Calculated properties

| Crystal | System | Functional | Remark | E_diss at 0 K [eV] |
|---|---|---|---|---|
| gas-phase dissociation GaMe2(SiCl3)⁻ → GaMe(SiCl3) + CH3⁻ | - | ωB97M-V//ωB97X-D3(BJ) | not checked against measurements | 4.17 |
| gas-phase dissociation InCl(OiPr)⁺ → InCl + OiPr⁺ (rearranged) | - | ωB97M-V//ωB97X-D3(BJ) | not checked against measurements; the ion is at best metastable | -0.78 |
| breakup of the free negative ion GaH₃(C₂H₄)⁻ into GaH₂(C₂H₄)⁻ and H fragments | - | ωB97M-V//ωB97X-D3(BJ) | not checked against measurements | 2.22 |
| the gas-phase dissociation Ti(OH)4⁺ → Ti(OH)3⁺ + OH | - | ωB97M-V//ωB97X-D3(BJ) | not checked against measurements | 1.44 |
| gas-phase dissociation SiH3(CH2SiMe3)⁺ → SiH2(CH2SiMe3) + H⁺ | - | ωB97M-V//ωB97X-D3(BJ) | not checked against measurements | 8.17 |
| gas-phase dissociation EtSH⁺ → C2H5 + SH⁺ | parent molecule: ethanethiol | ωB97M-V//ωB97X-D3(BJ) | not checked against measurements | 4.35 |
| dissociation of gaseous WOCl₃⁺ into WCl₃ and O⁺ | - | ωB97M-V//ωB97X-D3(BJ) | not checked against measurements | 12.48 |
| the gas-phase dissociation GaMe2(GeH3)⁻ → GaMe2⁻ + GeH3 | - | ωB97M-V//ωB97X-D3(BJ) | not checked against measurements | 2.29 |
| fragmentation of gas-phase HfCl₄(CO)⁺ to CO⁺ and neutral HfCl₄ | - | ωB97M-V//ωB97X-D3(BJ) | not checked against measurements | 3.82 |
| loss of neutral CO from MoH(CO)⁻ to form MoH⁻ in the gas phase | - | ωB97M-V//ωB97X-D3(BJ) | not checked against measurements; a ground state's spin is unsure | 1.23 |
| the gas-phase dissociation W(CO)5(CNMe)⁺ → W(CO)4(CNMe) + CO⁺ | CNMe: methyl isocyanide | ωB97M-V//ωB97X-D3(BJ) | not checked against measurements; far from the other functionals | 8.88 |
| breakup of the free negative ion HfCl₃Br⁻ into HfCl₃⁻ and Br fragments | - | ωB97M-V//ωB97X-D3(BJ) | not checked against measurements | 4.34 |
| the gas-phase dissociation Ir(OMe)2⁻ → Ir(OMe)⁻ + OCH3 | - | ωB97M-V//ωB97X-D3(BJ) | not checked against measurements; a ground state's spin is unsure | 3.95 |
| loss of neutral NO from Fe(CO)₂(NO)⁻ to form Fe(CO)₂⁻ in the gas phase | - | ωB97M-V//ωB97X-D3(BJ) | not checked against measurements; a ground state's spin is unsure; spin-contaminated | 2.72 |
| the gas-phase dissociation GeCl2(OMe)⁺ → GeCl2⁺ + OCH3 | - | ωB97M-V//ωB97X-D3(BJ) | not checked against measurements | 3.69 |
| reaction ZrH₃Cl⁺(g, rearranged) → ZrH₃(g) + Cl⁺(g) | - | ωB97M-V//ωB97X-D3(BJ) | not checked against measurements | 9.97 |
| gas-phase dissociation AlCl2(OSiMe3)⁻ → AlCl2 + OSiMe3⁻ | - | ωB97M-V//ωB97X-D3(BJ) | not checked against measurements | 3.77 |
| unimolecular decomposition MoHF₄⁻ → F⁻ + MoHF₃ in vacuum | - | ωB97M-V//ωB97X-D3(BJ) | not checked against measurements | 3.67 |
| the gas-phase dissociation GaMe2(NH2)⁻ → GaMe2⁻ + NH2 | - | ωB97M-V//ωB97X-D3(BJ) | not checked against measurements; the ion is at best metastable | 2.65 |
| F loss from AsF₃⁺ to give AsF₂⁺ in the gas phase | - | ωB97M-V//ωB97X-D3(BJ) | not checked against measurements | 1.66 |
| gas-phase dissociation WCp(CO)(NO)⁻ → WCp(CO) + NO⁻ | - | ωB97M-V//ωB97X-D3(BJ) | not checked against measurements; the double hybrid and the other functionals disagree; a ground state's spin is unsure | 5.11 |
| gas-phase dissociation AlMe(AsH3)⁺ → AlMe + AsH3⁺ | - | ωB97M-V//ωB97X-D3(BJ) | not checked against measurements | 2.94 |
| the gas-phase dissociation SnF2Br2⁻ → SnFBr2⁻ + F | - | ωB97M-V//ωB97X-D3(BJ) | not checked against measurements | 3.15 |
| gas-phase dissociation Mo(NtBu)(NMe2)2⁻ → Mo(NtBu)(NMe2) + NMe2⁻ | - | ωB97M-V//ωB97X-D3(BJ) | not checked against measurements | 3.30 |
| the gas-phase dissociation HfCp(NH2)3⁻ → Hf(NH2)3⁻ + Cp | - | ωB97M-V//ωB97X-D3(BJ) | not checked against measurements; the ion is at best metastable | 3.37 |
| gas-phase dissociation ZrCp(NMe2)⁺ (rearranged) → ZrCp⁺ + NMe2 | - | ωB97M-V//ωB97X-D3(BJ) | not checked against measurements | 3.99 |
| gas-phase dissociation of the weakly bound complex SbCl₃(OH₂)⁻ into SbCl₂(OH₂) and Cl⁻ | - | ωB97M-V//ωB97X-D3(BJ) | not checked against measurements | 1.76 |
| gas-phase dissociation AlH2(SMe)⁻ → AlH(SMe)⁻ + H | - | ωB97M-V//ωB97X-D3(BJ) | not checked against measurements | 2.33 |
| the gas-phase dissociation RuBr3⁻ → RuBr2 + Br⁻ | - | ωB97M-V//ωB97X-D3(BJ) | not checked against measurements | 2.49 |
| formation of the SiH₃⁻ fragment ion from gas-phase Si₂H₅Cl⁻ by neutral loss of SiH₂Cl | parent molecule: chlorodisilane | ωB97M-V//ωB97X-D3(BJ) | not checked against measurements | 1.98 |
| gas-phase dissociation ZrCp(NMe2)3⁻ → Zr(NMe2)3 + Cp⁻ | - | ωB97M-V//ωB97X-D3(BJ) | not checked against measurements; the ion is at best metastable | 2.23 |
| gas-phase dissociation iPr⁻ → CMe2 + H⁻ | parent molecule: isopropyl radical | ωB97M-V//ωB97X-D3(BJ) | not checked against measurements; a ground state's spin is unsure; more diffuse functions might bind the anion more; the ion is at best metastable | 3.25 |